Ga(tBu)3 adsorbed on α-cristobalite SiO2(101) with 4.9 single silanols per nm² (molecular adsorbate, areal density 0.61 nm⁻²) was studied in r²SCAN+rVV10, where its shortest bond from adsorbate Ga to surface O equals 2.25 Å and its largest change in Ga-C bond length on adsorption equals 0.017 Å.
Within r²SCAN+rVV10, GaMe3 adsorbed on bare anatase TiO2(101) (molecular adsorbate, areal density 0.86 nm⁻²) is found to have a shortest bond from adsorbate Ga to surface O of 2.13 Å, a largest change in Ga-C bond length on adsorption of 0.030 Å and a largest change in C-H bond length on adsorption of 0.010 Å.
GaEt3 adsorbed on Ru(0001), with a quarter layer of O in hcp hollows (2×2) (molecular adsorbate, areal density 0.99 nm⁻²) was studied in vdW-DF2 (remark: at best metastable, as a reacted form is lower in r2SCAN+rVV10), where its shortest bond from adsorbate Ga to surface O equals 2.24 Å.
Within rev-vdW-DF2, GaEt3 adsorbed on Mo(110), with half a layer of O in threefold hollows (2×1) (coverage 0.89 per nm², intact) (remark: at best metastable, as a reacted form is lower in r2SCAN+rVV10) is found to have a shortest bond from adsorbate Ga to surface O of 2.24 Å.